Computed values

We ran r2SCAN+rVV10 on the reaction Ge-S + HBr → Ge-Br + H-S of one molecule with one Ge-S bond in GeS2 in non-crystalline form (before the molecule arrives, at one 2.21 Å bond selected for its low-energy transition state, attacked Ge coordinated to 4 S, leaving S to 2 Ge at 99° to that bond) (remark: a learned potential made the glass) and found that its net Bader charge of the germanium atom under attack is 1.40 e and its atoms-in-molecules (AIM) net charge of the leaving sulfur is -0.69 e.
We ran r2SCAN+rVV10 on the reaction Ge-O + NH3 → Ge-NH2 + H-O of one molecule with one Ge-O bond in GeO2 in non-crystalline form (IS, molecule beside a single 1.75 Å bond chosen for low ETS, 4 O around the attacked Ge and 2 Ge around the leaving O, whose other bond lies at 160° to this one) (remark: a learned potential made the glass) and found that its net Bader charge of the germanium atom under attack is 2.50 e, its atoms-in-molecules (AIM) net charge of the leaving oxygen is -1.31 e, its Bader effective charge of the N atom originating from the molecule is -1.27 e and its Bader effective charge of the H atom that undergoes transfer is 0.49 e.
When the reaction Ge-Ge + H2O → Ge-OH + H-Ge of one molecule with one Ge-Ge bond in GeSe in non-crystalline form (transition state at a representative Ge–Ge bond (2.56 Å), attacked Ge environment 1 Se + 2 Ge, leaving Ge environment 1 Se + 3 Ge at 98°, 128° and 132° to the bond) is calculated with r2SCAN+rVV10 (remark: a learned potential made the glass; the attacked bond doesn't fully break), the net Bader charge of the germanium atom under attack is 0.70 e, the atoms-in-molecules (AIM) net charge of the leaving germanium is 0.36 e, the Bader effective charge of the O atom originating from the molecule is -1.19 e and the Bader effective charge of the H atom that undergoes transfer is 0.14 e.
When the reaction Ge-Se + HF → Ge-F + H-Se of one molecule with one Ge-Se bond in amorphous GeSe2 (at one 2.38 Å bond picked as typical, with the attacked Ge bonded to 4 Se, and the leaving Se to 2 Ge at an angle of 80° to the bond, in the product) is calculated with r2SCAN+rVV10 (remark: a learned potential made the glass), the net Bader charge of the germanium atom under attack is 1.38 e, the atoms-in-molecules (AIM) net charge of the leaving selenium is -0.12 e, the Bader effective charge of the F atom originating from the molecule is -0.72 e and the Bader effective charge of the H atom that undergoes transfer is -0.04 e.